Computed values

CdPbCs₂Br₃Cl₃ in R3
functional: HSE06
calculated min. direct gap: 3.95 eV

Al₃AsS₆(101̄0) surface in P6₃
functional: r2SCAN
ionization potential (IP): 6.85 eV

NiSnO₃ (nickel stannate) in R3c, (101̄7)-oriented surface
functional: r2SCAN+U
remark: may be polar
surface formation energy: 1.96 J/m²

Sn₃Co₄LaSb₉ in R3
functional: r2SCAN+rVV10
volume: 22.1 Å3/atom

Al₂NiCr in P4/mmm
functional: r2SCAN, at 300 K with vibrations
vibrationally corrected r²SCAN volume at 300 K: 13.39 Å3/atom

Ta₃S₄ in P6̄m2, nonmagnetic calculation
functional: r2SCAN
theoretical density: 9.35 g/cm³
cohesive energy of the solid: 6.01 eV atom⁻¹
DOS(EF): 0.18 per eV per atom

SnAg₄ in R3̄m
functional: r2SCAN+rVV10
volume: 18.7 Å3/atom

IrSn2 in Fm-3m
functional: r2SCAN+rVV10
bulk modulus B0: 135 GPa